monoclinic HfO₂, La substituting for Hf complexed with Nb substituting for Hf (La_Hf–Nb_Hf), charge +1, spin 1/2, about C1 symmetry, nucleus: Hf with 7 O at 2.02 to 2.22 Å, 2.22 Å from the atom with the most spin by r2SCAN on HSE06 geometries (remark: the isotropic part lacks core polarization) → A_iso(¹⁷⁷Hf) -8.04 MHz, ¹⁷⁷Hf dipolar HFC A_dip (A∥ = A_iso + 2A_dip) -0.39 MHz